BaNaO6Ta2 (space group P4/mmm) by LDA -> formation energy -3.2 eV/atom